Simulation summary

r2SCAN+rVV10 gives a surface Si atom (bonded to 4 Si; 3.3 Å below the surface's top heavy atom; one of 8 alike) of Si(100)-(2×1), with one Br on each dimer atom a d_min(Si–Si) of 2.35 Å and a max. Si-Si bond distance of 2.37 Å.